Formula	Symmetry	Functional	Remark	net magnetic moment μ [μB/atom]	observed
monoclinic AsP<sub>3</sub>Sn<sub>2</sub>Zn<sub>2</sub>	#5	r²SCAN	-	0.00	-
rhombohedral C<sub>5</sub>Hf<sub>4</sub>Ti	#166	r²SCAN	-	0.00	-
inverse trirutile Cr<sub>2</sub>O<sub>6</sub>W	-	r²SCANh	-	0.00	-
triclinic Bi<sub>2</sub>O<sub>5</sub>S	#1	r²SCAN	-	0.00	-
rhombohedral OSc<sub>3</sub>Zr	#160	r²SCAN	the magnetic order is undecided	0.00	-
Mg2NiGe	P21/m	r²SCAN	-	0.00	-
GaSnO2	R-3m	r²SCAN	-	0.00	-
tetragonal HgNa<sub>2</sub>S<sub>4</sub>Sn	#82	HSEsol	-	0.00	-
SrTi2Nb2O6	P4/mmm	HSE	-	0.00	-
orthorhombic O<sub>3</sub>PbRb<sub>2</sub>	#62	r²SCAN	-	0.00	-
orthorhombic GeLaPtSi	#63	r²SCAN	-	0.00	-
orthorhombic indium tungstate (In<sub>2</sub>W<sub>3</sub>O<sub>12</sub>)	#60	HSE	-	0.00	-
AlB2-type scandium diboride	-	r²SCAN	-	0.00	-
tetragonal AgCdGaTe<sub>3</sub>	#122	r²SCAN	-	0.00	-
spinel CoNi<sub>2</sub>S<sub>4</sub>	-	r²SCAN	-	0.10	-
Cd2ZnSe2S	Cmc21	r²SCAN+rVV10	-	0.00	-
tetragonal CuGe<sub>2</sub>Hf	#129	r²SCAN	-	0.00	-
trigonal BaO<sub>6</sub>PtTe	#149	r²SCAN	-	0.00	-
tetragonal ErMn<sub>2</sub>Si<sub>2</sub>	#139	r²SCAN	4f moments left out	0.00	-
LaSb3S6	P21/m	r²SCAN+rVV10	-	0.00	-
L12 Ir<sub>3</sub>V	-	r²SCAN	-	0.00	-
ordered inverse spinel manganese orthotitanate	-	r²SCAN	-	0.00	Mn2TiO4 (spinel, Fd-3m): saturation moment per atom 0.071 μB (4.2 K, saturation)
tetragonal CaHgP<sub>4</sub>Si<sub>2</sub>	#82	r²SCANh	-	0.00	-
rhombohedral GeO<sub>6</sub>Rb<sub>2</sub>Te	#146	r²SCAN	-	0.00	-